DFT results

[r2SCAN] Ba2SrZr2SnO9 (Cmmm, no. 65) (remark: doubtful: the cell and its end members may not have kept one structure): mixing energy relative to Ba3Zr2SnO9 and Sr3Zr2SnO9 in the Cmmm structure = 0.088 meV/atom